First-principles data

1. Mo/o-ZrO₂/Mo stack in short circuit ((001)-oriented Pca2_1 film, (110)-oriented metal), 8 cation planes thick, bcc Mo strained to fit the film, abrupt single-domain model, polarization counted from cubic fluorite, with 1/2 O removed and 1/2 N added for each outermost cation at its top interface, polarized away from the top interface: PBEsol on r2SCAN+rVV10 geometries (remark: not checked against measurements; includes any change in the interface's reconstruction) energy change from the stoichiometric interface (relative to O2 and N2 at 0 K, uncorrected) 2.06 eV per O replaced
2. a shorted capacitor of polar (Pca21) Hf0.5Zr0.5O2 (111) between Rh(111) electrodes, 6 cation planes thick, ordered alloy, fcc Rh strained to fit the film, abrupt single-domain model, polarization counted from cubic fluorite, with 1/2 O removed and 1/2 F added for each outermost cation at its top interface, polarized toward the top interface: PBEsol on r2SCAN+rVV10 geometries (remark: not checked against measurements; includes any change in the interface's reconstruction) energy change from the stoichiometric interface (relative to O2 and F2 at 0 K, uncorrected) -0.26 eV per O replaced
3. orthorhombic (Pca2_1) Hf₀.₅Zr₀.₅O₂(001) ferroelectric capacitor with O-terminated RuO₂(100) electrodes at zero bias, 8 cation planes thick, ordered alloy, rutile RuO2 strained to fit the film, abrupt single-domain model, polarization counted from cubic fluorite, with 1/2 O removed and 1/2 F added for each outermost cation at its top interface, polarized away from the top interface: RPBE on r2SCAN+rVV10 geometries (remark: not checked against measurements; an energy is sensitive to spin; the reference film became distorted at an interface; includes any change in the interface's reconstruction) energy change from the stoichiometric interface (relative to O2 and F2 at 0 K, uncorrected) -1.72 eV per O replaced
4. Ru/o-ZrO₂/Ru stack in short circuit ((111)-oriented Pca2_1 film, (0001)-oriented metal), 6 cation planes thick, hcp Ru strained to fit the film, abrupt single-domain model, polarization counted from cubic fluorite, with 1/2 O removed and 1/2 N added for each outermost cation at its top interface, polarized toward the top interface: PBEsol with a finer k-mesh on r2SCAN+rVV10 geometries (remark: not checked against measurements; includes any change in the interface's reconstruction) energy change from the stoichiometric interface (relative to O2 and N2 at 0 K, uncorrected) 1.69 eV per O replaced